HSE06 gives the (F_O–Li_Zn) defect complex in indium gallium zinc oxide (space group P2/m) (Ga and Zn ordered in rows, charge +1, spin 1/2, on the O site with 3 In and 1 Zn at a mean 2.12 Å, about Cs symmetry, nucleus: F with 1 Li at 2.08 Å and 3 In at 2.28 to 2.32 Å, part of the defect, 2.83 Å from the atom with the most spin) a net spin within the atom's Voronoi cell of 0.003 electrons and a p-orbital spin population in the atom's PAW sphere of 0.003 electrons.
r2SCAN on HSE06 geometries predicts that the (C_Si–O_N) defect complex in β-trisilicon tetranitride (space group P6_3/m) (charge 0, spin 1/2, on the N site with 3 Si at a mean 1.73 Å, about Cs symmetry, nucleus: Si with 4 N at 1.73 to 1.74 Å, 4.68 Å from the atom with the most spin, mean of 2 alike) has a net spin within the atom's Voronoi cell of 0.002 electrons.